First-principles data

When AcGaF6 [R-3m, no. 166] is calculated with PET-MAD-S 1.6+D3(BJ) (machine-learned potential), the Voigt–Reuss–Hill shear modulus is 54.82 GPa, the isotropic Young's modulus in the Voigt–Reuss–Hill (VRH) scheme is 141.0 GPa, the stiffness matrix element C11 is 189.4 GPa, the stiffness matrix element C12 is 72.45 GPa, the stiffness matrix element C13 is 57.20 GPa and the stiffness matrix element C33 is 237.9 GPa. When Sc6In2O [Fm-3m, no. 225] is calculated with r²SCAN, the intrinsic resistivity at 300 K is 64.4 uOhm cm. We ran SevenNet-0 (machine-learned potential) on trimagnesium dinitride [P63/mmc, no. 194] (-2.25% biaxial strain parallel to (0001)) and found that its ΔE vs. the undeformed cell is 11.61 meV per atom and its average in-plane stress (tensile positive) is -6.660 GPa. When MgCdSSe [P3m1] (+1% biaxial strain in the (0001) plane) is calculated with GW (G₀W₀@r2SCAN), the calculated bandgap energy is 2.56 eV. When Cd7HgTe8 [P3m1, no. 156] is calculated with PBEsol, the K_0 is 41 GPa. When Ca2PbTe3 [Immm, no. 71] is calculated with DD-RSH-CAM, the calculated bandgap energy is 2.27 eV. We ran PET-OMAD-S (machine-learned potential) on CdZn5STe2Se3 [Cm, no. 8] and found that its Voigt–Reuss–Hill shear modulus is 23.81 GPa, its isotropic Young's modulus in the Voigt–Reuss–Hill (VRH) scheme is 62.59 GPa, its ω_max(Γ) of the simulation cell is 297.9 1/cm, its enthalpy of mixing ΔH_mix from the Cm end members CdZn5SSe5 and CdZn5STe5 is 11.90 meV per atom, its Poisson's ratio (Hill) is 0.315 and its longitudinal wave velocity of the polycrystalline aggregate is 4.022 km s⁻¹. We ran PET-MAD-S 1.6 (machine-learned potential) on BaAsF [Cmcm, no. 63] (remark: without LO-TO splitting) and found that its ω_max(Γ) is 242 1/cm. When Zr2SSe2Te [P3m1] is calculated with BEEF-vdW, the average volume per atom is 28.7 Å3/atom. We ran r²SCAN on AgAlSnS4 [I-4, no. 82] and found that its directional harmonic mean hole mass ⟨1/m_h*⟩⁻¹ is 1.790 m0. We ran MS2 on InAlPAs [R3m, no. 160] (-1% biaxial strain parallel to (0001)) and found that its average volume per atom is 23.9 Å3/atom. When CsClF6 [R-3m, no. 166] is calculated with LDA, the stiffness matrix element C33 is 32.26 GPa, the stiffness matrix element C44 is 10.69 GPa, the Poisson's ratio (Hill) is 0.344, the longitudinal wave velocity of the polycrystalline aggregate is 2.950 km s⁻¹, the v_t (polycrystal) is 1.440 km s⁻¹ and the Θ_D (elastic) is 192.6 K.